Computed values

According to PET-OMat-S (machine-learned potential), TiVW2N2 in #20 has a Hill-averaged shear modulus G_H of 76.93 GPa, a Young's modulus (Voigt–Reuss–Hill average) of 205.9 GPa, a highest Gamma-point phonon wavenumber of the calculated cell of 699.2 cm^-1, an energy difference ΔE with respect to the Imm2 ordered configuration of -0.944 meV/atom, a ν_H of 0.338 and a polycrystalline longitudinal sound velocity of 5.229 km/s.
At the GGA-PBE level, SZO in #62 ((001)-plane biaxial strain: +2.25%) shows a computed minimum direct band gap of 3.608 eV.
According to LDA, InBN2 in #156 has an average volume per atom of 10 Å^3/atom.
According to HSE06@PBE, In2Ag4Cl5Br in #156 has a computed minimum direct band gap of 2.919 eV.